Compound  Symmetry  System  Method  Result
Ir1 O12 Sc6  R-3  (0001) face  r2SCAN+rVV10  semilocal electron affinity 5.57 eV; semilocal ionisation energy 6.51 eV
Zr2As3Se  P4mm  (111) surface  r2SCAN  surface energy 0.73 J/m²